Calculated properties

crystal, symmetry, case, functional, result
β1-Cu3Al, Fm-3m, -1% biaxial strain in the (111) plane, r2SCAN meta-GGA, DOS near E_F (about ±0.2 eV) 0.252 states/eV per atom; average v_F 12.24 10⁵ m/s; strain energy E_s 2.714 meV per atom; mean in-plane normal stress in the tension-positive convention -3.675 GPa
ordered In0.5Al0.5BN2, Pm, "-2.25% uniaxial deformation along [001], cell otherwise fixed", MS1, calculated E_gap 2.61 eV
Ni6Ge2Si, P-62m, -2% (0001) biaxial strain, PET-OMat-S (machine-learned potential), V/N 11.8 Å^3/atom
Ga4PAs2Sb, P-42m, -, GFN1-xTB (tight binding), lowest zone-center optical phonon frequency (negative if imaginary) 53.66 1/cm